Calculations on a (100)-oriented ZrMn₄Al surface (#216) (terminated by half a plane of Al over 2 Mn) with r2SCAN yield a vertical relaxation of surface aluminum (negative towards the centre of the slab) of -0.27 angstrom.
With r2SCAN, we obtain for a (100)-oriented Y₂RuZn surface (#123) (terminated by RuZn over 2 Y) an E_vac − E_F of 3.99 eV.
With r2SCAN, we obtain for the (0001) surface of Cu2Cr3GeS8 (R-3m) (ending in half a plane of Ge over Cu) a direction-averaged surface stress (tensile positive) of 0.0 N/m.
With r2SCAN+rVV10, we obtain for a neutral Al vacancy in CdAlBiTe (R3m) (Al-rich) an E_f of 2.21 eV.
With r2SCAN, we obtain for LaNiSi2 (Cmcm) a nearest-neighbour Ni–Si distance of 2.34 angstrom and a nearest-neighbour La–Si distance of 3.13 angstrom.
With r2SCAN+rVV10 with HSE06 band edges, we obtain for Li_Mg in Mg₃ZnTe₄ (#215) (in the growth that favours it most) (remark: further charges may be stable) an E_form at the VBM (q = +1) of 1.33 eV, an E_form at the VBM (q = 0) of 1.03 eV and an E_form at the VBM (q = -1) of 1.59 eV.
Calculations on the (100) surface of RhRuS4 (P21/c) (ending in S over Ru and, on the other side, ending in S over Rh) with r2SCAN yield a γ_avg of 0.73 J/m² and an average isotropic surface stress (positive = tensile) of 2.5 N/m.
With r2SCAN with HSE06 band edges, we obtain for Li_Zn in zinc sulfide (#156) (site 1b at 1/3 2/3 0.13, in the growth that favours it most) (remark: further charges may be stable) a formation energy with the Fermi level at midgap of -0.17 eV.
Calculations on Vac_O in monoclinic Bi₂Te₂O₅(TeO₃)₂ (site 4e at 0.06 0.65 0.34) with r2SCAN with HSE06 band edges yield a zero-phonon transition energy for hole capture by the q = -2 defect of 2.08 eV, a Franck–Condon shift for hole capture at charge -2 of 1.04 eV, a mean phonon energy ħω for hole capture at q = -2 of 37 meV, a classical barrier ΔE_b for non-radiative hole capture in the -2 charge state of 0.26 eV, a peak emission energy E_em for hole capture at charge -2 (if radiative) of 1.03 eV and an emission bandwidth at 300 K for hole capture by a center of charge -2 of 0.59 eV.
Calculations on a chemically disordered alloy of CoZr₀.₇₆₇Ga₀.₂₃₃ (#221) with r2SCAN yield a mean atomic volume of 15.4 A^3/atom.
With r2SCAN, we obtain for the (101) surface of BaFeNiAs2 (I-4m2) (ending in As over Fe) an E_vac − E_F of 4.30 eV.
Calculations on the B_Si-B_Si complex in α-quartz silica with HSE06 (remark: the host may rearrange around B_Si–B_Si(0)) yield a total magnetization for charge state q = 0 of 0 μ_B.
With r2SCAN with HSE06 band edges, we obtain for Mg_Al in K₂LiAlP₂ (#72) (remark: further charges may be stable) a (0/1-) level relative to the valence band maximum of 0.01 eV and a (0/1-) level's depth below the conduction band minimum of 2.64 eV.
Calculations on a neutral As vacancy in KLi2As (Pmmn) (As-rich) with r2SCAN yield an E_f of 4.09 eV.
Calculations on a (0001)-oriented AgMn₃Cr₈S₁₆ surface (#160) (terminated by Cr over Ag and, on the other side, terminated by Mn over 3 S and S) with r2SCAN yield a γ_avg of 0.91 J/m² and an average isotropic surface stress (positive = tensile) of 0.0 N/m.
Calculations on a (110)-oriented Zn₄Se₃S surface (#215) (terminated by Zn₂Se₂ over Zn₂SeS, from the bulk band edges) with HSE06 yield an EA of 3.84 eV.